Computed values

[PBEsol on HSE06 geometries] zincblende SiGe, pair made of Sn incorporated on the Ge sublattice and a Si monovacancy, an ordered alloy, charge -1, spin 1/2, about Cs symmetry, nucleus: Si with 3 Ge at 2.39 to 2.45 Å and 1 Sn at 2.73 Å, 4.25 Å from the atom with the most spin (remark: sensitive to the k-mesh): spin-up minus spin-down electron count in the atom's Voronoi cell = -0.006 electrons
[HSE06-D3(BJ)//r²SCAN+rVV10] hydroxylated (0001) surface of α-quartz SiO₂ with 9.7 geminal Si-OH groups per nm², etch step (*O)SiF3 + CH3F(g) → *OCH3 + SiF4(g) (CH3F breaking the last Si-O back bond; once the site has reacted with 1 HF), cell area 1.44 nm² (remark: not checked against measurements; other bonds change too): E_rxn (non-interacting products minus non-interacting reactants) = 0.37 eV, energy of the adsorbed products relative to the separated reactants = 0.10 eV
[r²SCAN on r²SCAN+rVV10 geometries] bare (-111) surface of monoclinic ZrO₂, surface O atom (bonded to 3 Zr, and to Mg of the adsorbate; 0.6 Å below the adsorbate-free surface's top heavy atom; one of 2 alike) beside intact adsorbed MgCp2, surface coverage 0.75 nm⁻² (remark: partly dissociated, with a bond stretched by over 18%): Bader charge on O in the ground state = -1.41 e, Bader atomic charge q(O) in the core-hole final state, hole charge counted = -0.86 e, spread of initial-state O 1s binding-energy shifts over like sites (maximum minus minimum) = 0.29 eV
[RPBE-D3(0) on r²SCAN+rVV10 geometries] one Br atom on free-standing graphene with a divacancy rebuilt as three pentagons and three heptagons (remark: r2SCAN+rVV10 missed the one such barrier measured; bonds of the sheet break open; the atom probably desorbs more easily than it passes; partly strain, at r2SCAN+rVV10's lattice constant): E_a for sheet penetration from the landing site = 8.70 eV
[r²SCAN] amorphous In-Ga-Zn-O (In:Ga:Zn = 3:2:1), Ga atom (bonded to 4 O; 3.85 Å from the defect) at interstitial H (charge -1; as a hydroxyl; nearest metals Ga at 2.3 Å, Ga at 2.6 Å, Zn at 2.6 Å, Ga at 2.7 Å and In at 2.9 Å) (remark: not checked against measurements; a learned potential made the glass; it may ionize in a larger cell; metals trap two of the electrons, and in HSE06 such forms are almost never as stable as charge +1; without the cell's charged background, about 0.2 eV higher per unit of positive charge; with the core hole its sign may differ): initial-state ΔBE(Ga 1s) vs. the Ga mean in the defect-free film = -0.04 eV, ΔE_B(Ga 1s, initial state) with respect to the same site in the defect-free cell = -0.11 eV
[HSE06-D3(BJ)//r²SCAN+rVV10 with a CCSD(T) cluster correction] Si(111) surface with each topmost Si atom capped by a single OH, etch step (*Si)3Si(OH) + H2O(g) + H2O(g) → (*Si)2Si(OH)2 + *SiH + H2O(g) (H2O breaking the Si-Si back bond, with a second H2O as the proton's relay), cell area 1.15 nm² (remark: not checked against measurements): total adsorption energy of the two co-adsorbed reactants (negative for exothermic adsorption) = -1.59 eV, E_rxn (non-interacting products minus non-interacting reactants) = -0.21 eV, energy of the adsorbed products relative to the separated reactants = -0.94 eV
[optB88-vdW//rev-vdW-DF2] dissociation of adsorbed HCHO into adsorbed HCO and H on CH₂CHCH₂-precovered Ir(111) (2.9 CH₂CHCH₂ per nm²), supercell area of 1.03 nm² (remark: not checked against measurements): energy of reaction with all species adsorbed separately = -0.59 eV
[HSE] GaN (gallium(III) nitride), pair made of Si incorporated on the Ga sublattice and the N self-interstitial, ground-state structure at each charge state q (remark: not checked against measurements): relaxation volume for q = +1, E_F at the VBM = 7.2 Å3, ΔV_rel (q = +1, E_F = E_C) = 13.3 Å3, dΔE_f/dε for (001) in-plane biaxial strain (positive in tension), q = +1, ε_F = 0 at the VBM = -112 meV/%, strain sensitivity of the defect formation energy under [100] uniaxial tensile stress, signed minimum over orientations (q = +1, Fermi level at VBM) = -63 meV/%, maximum strain derivative of the defect formation energy over orientations, uniaxial tension along [100], charge state +1, Fermi level at the VBM = 13 meV/%
[optB88-vdW//rev-vdW-DF2] Br loss from TiBr₄* to form TiBr₃* and Br* on the Si-terminated (111) facet of C54-type TiSi₂ already bearing 5.9 I adatoms per nm², supercell area of 1.36 nm² (remark: the same calculation in rev-vdW-DF2 missed its lab check on clean surfaces' barriers; the layer has a lower arrangement that the search missed; the layer rearranges into a higher form than its reference, and a lower one may exist; any barrier to entering the layer is left out; only an estimate, as no saddle converged): TS energy vs. gas-phase reactant = -0.38 eV
[r²SCAN+rVV10//rev-vdW-DF2] CH₃OH* → CH₃* + OH* on PF₃-precovered Ru(0001) (2.9 PF₃/nm²), supercell area of 1.02 nm² (remark: not checked against measurements): energy of reaction with all species adsorbed separately = -0.96 eV
[ωB97M-V/SMD//B3LYP-D4] third intermediate in the aqueous cleavage of the Si-N bond of Si(NH2)2(OH)-NHSiH3 (a cluster model of silicon nitride) by acid hydrolysis with H3O⁺, 1 further explicit water, etchant at 1 mol/L, associative path; at this point: adduct: Wiberg index of the scissile Si–N bond to the leaving group = 0.42, intrinsic atomic orbital (IAO) charge on the Si center = 1.78 e, q_IAO(leaving N) = -0.93 e
[PBEsol on r²SCAN+rVV10 geometries] Y dopant on the Hf site at the 180° (010) domain wall in orthorhombic Pca2_1 HfO₂, tetragonal pattern not reversed, polar layers in register, biaxially strained +1% across the polar axis, charge -1, defect at (0, 0, 0) of the non-polar parent's unit cell, 53 Å² of wall per defect, wall moves with O kept in its cation tetrahedron (remark: not checked against measurements; uncorrected for its images' field, which can attract the wall): domain-wall step barrier through the defect, easier direction = 0.157 eV, E_b (wall step through the defect, harder direction) = 0.170 eV, highest overall energy barrier for domain-wall motion past the defect in the easier direction = 0.392 eV, overall DW propagation barrier across the defect site (harder direction) = 0.410 eV
[ωB97M-V/C-PCM//B3LYP-D4] aqueous HO₂⁻ oxidation of Si-C in Si(OSiH₃)₂(OH)-CH₃, a cluster model for low-k organosilicate glass, 3 more waters included explicitly, 1 mol dm⁻³ etchant, oxidation proceeds stepwise (remark: this method missed its lab check): ΔG(separated reactants → reactant complex) at 25 °C = -10.5 kJ mol⁻¹, free energy of the Si–O bond-forming transition state TS1 relative to the isolated reactants at 25 °C = 31.6 kJ mol⁻¹, free energy of the adduct intermediate relative to the isolated reactants at 25 °C = 15.7 kJ mol⁻¹, free energy of the product complex with respect to the isolated reactants at 25 °C = -346.8 kJ mol⁻¹
[DD-PBE0 on r²SCAN geometries] Co atom inserted into amorphous Al₃O₃N, net charge -1, Fermi energy at midgap, cell average over ground-state sites (remark: not checked against measurements; a learned potential made the glass): E_sol vs. isolated Co atom = 1.12 eV
[G0W0@ωB97X-D3(BJ)//ωB97X-D3(BJ)] gaseous InMe3(C2H4), name: (ethylene)trimethylindium (remark: not checked against measurements): electron binding energy of occupied level 2, numbered downward from the highest with degenerate levels taken together = 10.8 eV, electron binding energy of occupied level 3, numbered downward from the highest with degenerate levels taken together = 13.3 eV, electron binding energy of occupied level 4, numbered downward from the highest with degenerate levels taken together = 13.3 eV, electron binding energy of occupied level 5, numbered downward from the highest with degenerate levels taken together = 13.8 eV, electron binding energy of occupied level 6, numbered downward from the highest with degenerate levels taken together = 15.5 eV, electron binding energy of occupied level 7, numbered downward from the highest with degenerate levels taken together = 17.0 eV
[r²SCAN] amorphous In-Ga-Zn-O (In:Ga:Zn = 1:1:4), Zn atom (bonded to 4 O at 1.95 to 1.99 Å), no defects, quench #5 (remark: such values missed their lab check; a learned potential made the glass): ⁶⁷Zn C_Q = 17.0 MHz, η_Q = 0.46